DFT (PBE) gives the β-N4Si3(0001) surface (7.3 Å thick film) an ionization potential of 5.98 eV. DFT (PBE) gives the orthorhombic O2Ti(010) surface [Pnma] (5.6 Å thick film) an ionization potential of 7.93 eV. Measurements on O2Ti (phase not stated) find an ionisation energy of 7.3 eV. DFT (PBE) gives the (100) surface of MgZn4S5 [I-4] (4.3 Å film) an ionization potential of 6.34 eV. RPBE gives a (11-20) film of InN (about 7 Å thick) an ionization potential of 5.22 eV. HSE06 hybrid DFT gives the (110) surface of InAlN2 [I-42d] (5.0 Å film) an ionization potential of 5.76 eV. DFT-LDA predicts that a two-dimensional structure of rhombohedral InSbTe3 [R3m] (2-layer slab) (remark: doubtful) has an ionization potential of 5.14 eV. vdW-DF-C09 gives the rhombohedral CdP2Sn(11-20) surface [R3m] (8.3 Å thick film) an ionization potential of 5.05 eV. HSE06@PBE predicts that a two-dimensional structure of monoclinic SSb6Se4Te4 [Cm] (2-layer slab) (remark: doubtful) has an ionization potential of 5.40 eV. RPBE gives a two-dimensional structure of InS an ionization potential of 6.35 eV. DFT (PBEsol) predicts that the orthorhombic ordered Sn0.5Si0.5O2(100) surface [Pmn21] (7.4 Å thick film) has an ionization potential of 6.48 eV. BLYP+D3 gives the orthorhombic AlGaInP3(010) surface [Imm2] (4.0 Å thick film) an ionization potential of 5.04 eV. r2SCAN meta-GGA gives the trigonal ordered Mg0.25Hg0.25Zn0.5O(11-20) surface [P3m1] (6.7 Å thick film) an ionization potential of 5.93 eV. HSE06@PBE predicts that the matlockite ClFPb(100) surface [P4/nmm] (10.0 Å thick film) has an ionization potential of 6.94 eV. DFT (PBEsol) gives the tetragonal Hg2MgS2Se(100) surface [I-4m2] (4.2 Å thick film) an ionization potential of 5.61 eV. PBEsol+D3 predicts that the (001) surface of AlN [Fm-3m] (4.0 Å film) has an ionization potential of 5.15 eV. Measurements on AlN (P63mc) find an ionisation energy of 9.5 eV (air-exposed epitaxial film, unchanged after sputter and anneal, synchrotron ARUPS). DFT (PBE) predicts that the (010) surface of TaVO5 [P21/m] (7.5 Å film) has an ionization potential of 6.66 eV. DFT (PBE) predicts that the rhombohedral ordered GaP0.5As0.25Sb0.25(11-20) surface [R3m] (6.1 Å thick film) has an ionization potential of 5.05 eV. PW91 predicts that the (10-10) surface of LiGaS2 [P-3m1] (12.2 Å film) has an ionization potential of 6.31 eV. DFT (PBE) gives the orthorhombic AlAs3GaIn(010) surface [Imm2] (4.2 Å thick film) an ionization potential of 5.22 eV. PBE+D4 predicts that a sheet of Bi2Sb2Se3STe2 [Pm] (2 layers) (remark: doubtful) has an ionization potential of 5.27 eV. HSE06@PBE gives the monoclinic ordered Cs0.8Rb0.2F(010) surface [C2/m] (6.4 Å thick film) an ionization potential of 6.63 eV. PBE+D3(BJ) predicts that a two-dimensional structure of orthorhombic AsO5V [Pmn21] (2-layer slab) has an ionization potential of 8.47 eV. WC gives the rhombohedral CdPbTe2(11-20) surface [R-3m] (4.4 Å thick film) an ionization potential of 4.87 eV. AM05 gives the monoclinic GeSi2(001) surface [C2/c] (d_slab = 6.5 Å, hydrogen termination) an ionization potential of 4.55 eV. DFT-LDA predicts that the orthorhombic HfO2(100) surface [Pca21] (5.2 Å thick film) has an ionization potential of 7.60 eV. DFT-LDA predicts that the rhombohedral ordered YSc0.5Al0.5N2(11-20) surface [R3m] (6.5 Å thick film) has an ionization potential of 3.24 eV. PBEsol+D3 gives the zinc blende GaN(110) surface (9.5 Å thick film) an ionization potential of 5.74 eV. In the lab, GaN (P63mc) shows an ionisation energy of 7.5 eV (p-type; sum of electron affinity and band gap). HSE06@PBE predicts that a sheet of monoclinic InSe [C2/m] (4 layers) has an ionization potential of 5.79 eV. DFT (PBE) gives a two-dimensional structure of ordered GeS0.25Se0.75 an ionization potential of 4.24 eV. HSE06@PBE gives the (11-20) surface of LiYNCl [R3m] (3.5 Å film) an ionization potential of 4.36 eV. DFT (PBEsol) predicts that the monoclinic ordered Sc0.75Al0.25N(010) surface [C2/m] (6.2 Å thick film) has an ionization potential of 3.55 eV. vdW-DF-cx predicts that a two-dimensional structure of α-SSn [Pnma] (2-layer slab) has an ionization potential of 4.42 eV. In the lab, SSn (Pnma) shows an ionisation energy of 4.71 eV (single crystal, 300 K, XPS).